{"compound": "GaN", "space_group": "P6₃/mmc", "system": "NiAs-type starting geometry", "method": "GFN1-xTB (tight binding)", "energy relative to the wurtzite structure [meV/atom]": 429.7}
{"compound": "BN", "space_group": "Fm3̄m", "method": "MACE-MPA-0 (machine-learned potential)", "energy relative to the wurtzite structure [meV/atom]": 1730}
{"compound": "AlN", "space_group": "F-43m", "method": "WC", "remark": "doubtful: it includes the strain energy of another functional's geometry", "energy relative to the wurtzite structure [meV/atom]": 22.30}
{"compound": "SiC", "space_group": "P3m1", "method": "r²SCAN", "energy relative to the wurtzite structure [meV/atom]": -3.21}
{"compound": "InN", "space_group": "P6̄m2", "system": "input structure in space group P6̄m2", "method": "PET-OMat-S (machine-learned potential)", "remark": "doubtful: it includes the strain energy of another functional's geometry", "energy relative to the wurtzite structure [meV/atom]": 356.3}